Simulation summary

We ran r2SCAN on B1 HfN(100) surface and found that its E_vac − EF is 2.11 eV. In experiments on HfN (Fm-3m), the work function is 3.7 eV. When Mg2BaS3 in Cmcm is calculated with r²SCAN+rVV10, the heat of formation is -1.88 eV per atom.